Within r²SCAN, ScCoAl2 (Cmcm) is found to have a wavelength (dip in reflectance) of 630 nm and a reflectance (dip in reflectance) of 53 %.
Within r²SCAN+rVV10, the 121Sb Mössbauer spectrum of Cs2Sb2Se5 (P-1) is found to have an isomer shift against InSb (Sb) of -4.11 mm/s, a quadrupole coupling (Sb) of 8.61 mm/s, a field gradient Vzz (Sb) of -19.6 ×10²¹ V/m² and a field gradient's asymmetry (Sb) of 0.44.
orthorhombic Li5NIBr (Imm2) was studied in r²SCAN, where its volume equals 19 Å³ per atom.
Within r²SCAN, orthorhombic Ga9Ag2Ca3 (Immm) is found to have a states at the Fermi level of 0.17 per eV per atom.
monoclinic C10H6I2 (Cc) was studied in r²SCAN+rVV10, where its bulk over shear modulus equals 2.93, its longitudinal sound speed equals 2.52 km/s, its transverse sound speed equals 1.22 km/s, its mean sound speed equals 1.37 km/s, its Debye temperature equals 172 K and its minimum lattice thermal conductivity equals 0.49 W/(m K).
LiVH4P4O14 (P-1) was studied in r²SCAN+U+rVV10, where its hole mass (at 2° from a) equals 21 m_e.
Within r²SCAN, trigonal IrRhLa6 (P-31c) is found to have an elastic constant (C11) of 54.7 GPa, an elastic constant (C12) of 26.1 GPa, an elastic constant (C13) of 25.1 GPa, an elastic constant (C33) of 64.5 GPa, an elastic constant (C44) of 12.4 GPa and an elastic constant (C15) of -0.4 GPa.
Within r²SCAN, tetragonal Al5GaFe10 (I422) is found to have a site moments (Ga) of -0.07 μB.